With HSE, we obtain for Fe₅Ag₂Pt₂Ni (Pmm2) (remark: doubtful: it includes the strain energy of another functional's geometry) an energy of mixing from Fe5Pt4Ni and Fe5Ag4Ni in the Pmmm structure of -18.76 meV/atom.